First-principles data

ZnGaInO4 (R3m), biaxially strained by +1.5% in the (10-10) plane
functional: hybrid DFT (HSE06)
lattice constant c: 26.24 Å
density: 6.264 g/cm³
mean distance to the nearest neighbour: 1.996 Å
shortest distance from O to its first shell of neighbours: 1.907 Å
longest distance from O to its first shell of neighbours: 2.208 Å
strain normal to the (10-10) plane: -1.506 %
experiment: ZnGaInO4 (amorphous): density = 5.9 g/cm³ (film, X-ray reflectivity)

NiAs-type ScTe (P63/mmc), -2.4% uniaxial strain along [11-20]
functional: DFT (r2SCAN)
remark: doubtful
lattice constant c: 7.011 Å
experiment: unstrained ScTe (NiAs type, P63/mmc): a = 4.12, c = 6.748 Å (298 K)

Ni3In2As (R-3m)
functional: DFT (r2SCAN)
remark: doubtful
lattice constant c: 10.99 Å

AlNi4Y2Ge3 (P-4m2), +1.5% strain applied along the [100] axis
functional: DFT (r2SCAN)
lattice constant c: 9.772 Å
density: 6.891 g/cm³
mean distance to the nearest neighbour: 2.495 Å
shortest distance from Y to its first shell of neighbours: 3.068 Å
longest distance from Y to its first shell of neighbours: 3.206 Å
mean transverse strain: -0.436 %

Ir2ScHf (P4_2/mmc), +3.6% strain applied along the [100] axis
functional: DFT (r2SCAN)
lattice constant c: 6.576 Å
density: 14.75 g/cm³
mean distance to the nearest neighbour: 2.806 Å
shortest distance from Hf to its first shell of neighbours: 2.798 Å
longest distance from Hf to its first shell of neighbours: 2.817 Å
mean transverse strain: -1.718 %

Rb2TeO2F4 (I4/m), -0.75% strain applied along the [100] axis
functional: hybrid DFT (HSE06)
lattice constant c: 10.02 Å
density: 3.754 g/cm³
mean distance to the nearest neighbour: 2.124 Å
shortest distance from Te to its first shell of neighbours: 1.801 Å
longest distance from Te to its first shell of neighbours: 1.935 Å
mean transverse strain: 0.225 %

ZrRu5VN7 (R3m)
functional: DFT (r2SCAN)
remark: doubtful
lattice constant c: 50.27 Å

Ni4Cu3Zn (I4/mmm), -2.4% biaxial strain in the (100) plane
functional: DFT (r2SCAN)
lattice constant c: 10.95 Å
density: 9.495 g/cm³
mean distance to the nearest neighbour: 2.370 Å
shortest distance from Ni to its first shell of neighbours: 2.361 Å
longest distance from Ni to its first shell of neighbours: 2.446 Å
strain normal to the (100) plane: 1.630 %

GaPd2 (I4/mcm)
functional: DFT (PBEsol)
remark: doubtful
lattice constant c: 5.260 Å

Fe2AgSbTe4 (I-42m)
functional: DFT (r2SCAN)
remark: not the ground state; doubtful: two programs disagree under PBEsol
lattice constant c: 12.53 Å
mean distance from the Fe site to its 4 nearest neighbours: 2.619 Å

ZnTe (P6_422), biaxially strained by -2% in the (10-10) plane
functional: hybrid DFT (HSE06)
lattice constant c: 9.531 Å
density: 6.295 g/cm³
mean distance to the nearest neighbour: 2.667 Å
shortest distance from Zn to its first shell of neighbours: 2.659 Å
longest distance from Zn to its first shell of neighbours: 2.686 Å
strain normal to the (10-10) plane: 1.533 %
experiment: unstrained ZnTe (zincblende, F-43m): density = 5.7 g/cm³

RhZnSi2 (P4/nmm), +3% strain applied along the [010] axis
functional: DFT (r2SCAN)
lattice constant c: 9.126 Å
density: 6.372 g/cm³
mean distance to the nearest neighbour: 2.439 Å
shortest distance from Rh to its first shell of neighbours: 2.385 Å
longest distance from Rh to its first shell of neighbours: 2.715 Å
mean transverse strain: -1.094 %

RhIr2Se8 (P-1)
functional: DFT (r2SCAN)
lattice constant c: 6.030 Å
density: 8.517 g/cm³
mean distance to the nearest neighbour: 2.465 Å
shortest distance from Ir to its first shell of neighbours: 2.495 Å
longest distance from Ir to its first shell of neighbours: 2.511 Å

Ga5B3N7P (P3m1)
functional: r2SCAN+rVV10
remark: doubtful
lattice constant c: 22.82 Å

SmKSe2 (R-3m), +2% strain applied along the [11-20] axis
functional: DFT (PBEsol)
lattice constant c: 22.34 Å
density: 4.837 g/cm³
mean distance to the nearest neighbour: 3.006 Å
shortest distance from K to its first shell of neighbours: 3.300 Å
longest distance from K to its first shell of neighbours: 3.315 Å
mean transverse strain: -0.621 %

In4LiY5 (P4/mmm), +2.4% strain applied along the [100] axis
functional: DFT (r2SCAN)
lattice constant c: 18.96 Å
density: 5.742 g/cm³
mean distance to the nearest neighbour: 3.233 Å
shortest distance from In to its first shell of neighbours: 3.211 Å
longest distance from In to its first shell of neighbours: 3.869 Å
mean transverse strain: -0.931 %